Formula, Space group, Case, Method, Remark, Result
H_i near the a-Hf0.5Zr0.5O2/a-SiO2 interface, -, "0.1 Å into the amorphous Hf0.5Zr0.5O2 from interface 1, bonded to 1 O at charge +1, bonded to 1 Hf at charge -1, Fermi level at the VBM of amorphous Hf0.5Zr0.5O2, against H2 molecules", DFT-HSE06, one site in one model; not checked against measurements, formation energy (q = 0) 2.39 eV
single Pd vacancy in amorphous Pd78Cu6Si16, -, mean over sites, RPBE on r2SCAN geometries, not checked against measurements; a learned potential made the glass; sites were chosen for an easy hop of the host's atom, E_form with bulk Pd as the reference 0.97 eV
cyclo-C(O)CH2CHCHCHCHCH2CH_ads at the Cu(111) surface, -, -, RPBE//rev-vdW-DF2, the same calculation in rev-vdW-DF2 missed its lab check, "formation energy relative to H2O(g), CH4(g) and H2(g) 12.33 eV"
SiH3SiH2 adsorbate on the silicon-terminated (111) face of C54-structured TiSi2 already covered by 8.8 additional silicon atoms per square nanometer, -, 1.36 nm² cell, optB88-vdW//rev-vdW-DF2, the same calculation in rev-vdW-DF2 missed its lab check on clean surfaces, "formation energy (reference species: SiH4(g), H2(g)) -0.67 eV; adsorption energy penalty vs. the clean surface (positive = weaker binding) -0.19 eV"
SiH2Cl adsorbed on Mo/Si-terminated tetragonal MoSi2(110), -, -, rev-vdW-DF2, this method missed its lab check, "formation energy relative to SiH4(g), HCl(g) and H2(g) -2.00 eV"
SiH3 on N(CH3)2-precovered Mo(110) (2.7 N(CH3)2/nm²), -, 1.12 nm² cell, RPBE//rev-vdW-DF2, the same calculation in rev-vdW-DF2 missed its lab check on clean surfaces, "formation energy (reference species: SiH4(g), H2(g)) -1.58 eV; adsorption energy penalty vs. the clean surface (positive = weaker binding) 0.02 eV"
O at an interstitial site in a-InGaZnO4, -, "at a site where it rests at charge 0 as a peroxide ion, with O bonded to Ga at 1.98 Å, Zn at 2.23 Å, In at 2.25 Å, and O bonded to Ga at 1.97 Å, Zn at 2.43 Å, Fermi level at the conduction band minimum, against ½O2", HSE06 (relaxed in HSE06), "a learned potential made the glass; not checked against measurements, and a related check on crystals missed; one site in one model", "defect formation energy, q = 0 1.22 eV; defect formation energy, q = -1 -0.10 eV; defect formation energy, q = -2 -1.54 eV"
ZrN, Fm-3m, neutral N vacancy, DFT-r2SCAN, not checked against measurements, E_form vs. N2 3.48 eV
adsorbed NH2 on Ir(111) with preadsorbed F at 9.7 atoms/nm², -, 1.03 nm² cell, r2SCAN+rVV10//rev-vdW-DF2, the same calculation in rev-vdW-DF2 missed its lab check on clean surfaces, "formation energy (reference species: NH3(g), H2(g)) -1.19 eV; adsorption energy penalty vs. the clean surface (positive = weaker binding) -0.58 eV"
CHCHCHCC adsorbed on Si-terminated PtSi(011) (axes b < a < c), -, -, r2SCAN+rVV10//rev-vdW-DF2, the same calculation in rev-vdW-DF2 missed its lab check; the surface itself rearranges, "formation energy (reference species: CH4(g), H2(g)) 7.45 eV"
substitutional nitrogen impurity (N_O) in an amorphous oxide of In and Ga in the atomic ratio 1:1, -, "at an O site originally bonded to Ga at 1.84 Å, Ga at 1.84 Å, In at 2.18 Å, Fermi level at the conduction band minimum, against ½N2 and ½O2", HISS, "a learned potential made the glass; not checked against measurements, and a related check on crystals missed; one site in one model", "defect formation energy, q = -1 3.97 eV"
F on O's site in amorphous In-Ga-Zn oxide (In:Ga:Zn = 10:1:1), -, "at an O site originally bonded to In at 2.07 Å, In at 2.10 Å, In at 2.16 Å, Fermi level at the conduction band minimum, against ½F2 and ½O2", DFT-HSE06, a learned potential made the glass; not checked against measurements; one site in one model, "defect formation energy, q = +1 -1.58 eV"
one absorbed water molecule (undissociated or split into a hydroxyl pair) in an amorphous oxide with cation ratio In:Ga:Zn = 4:2:3, -, "at a site beside a void where it rests at charge 0 as two hydroxyls, with O bonded to Zn at 1.93 Å, Ga at 1.96 Å, and O bonded to Ga at 1.92 Å, Zn at 1.97 Å, In at 2.44 Å, Fermi level at the conduction band minimum, against water vapour", DFT-r2SCAN, "a learned potential made the glass; not checked against measurements, and a related check on crystals missed; without dispersion; one site in one model", "defect formation energy, q = 0 -1.22 eV"
nitrogen substituting for oxygen in amorphous indium gallium zinc oxide (In:Ga:Zn = 5:1:6), -, "at an O site originally bonded to Ga at 1.82 Å, Zn at 1.85 Å, In at 2.06 Å, Fermi level at the conduction band minimum, against ½N2 and ½O2", DFT-r2SCAN, "a learned potential made the glass; not checked against measurements, and a related check on crystals missed; one site in one model", "defect formation energy, q = +1 4.71 eV; defect formation energy, q = -1 4.17 eV"
WHCl4 adsorbed on W(110), -, -, RPBE//rev-vdW-DF2, "the same calculation in rev-vdW-DF2 missed its lab check; some starts fell apart, so it may be short-lived", formation energy w.r.t. W(s) + HCl(g) + H2(g) -3.95 eV
C adatom on Ru(0001) precovered with 11.8 F atoms per nm², -, 1.02 nm² cell, r2SCAN+rVV10//rev-vdW-DF2, the same calculation in rev-vdW-DF2 missed its lab check on clean surfaces, "formation energy (reference species: CH4(g), H2(g)) 2.72 eV; adsorption energy penalty vs. the clean surface (positive = weaker binding) 1.59 eV"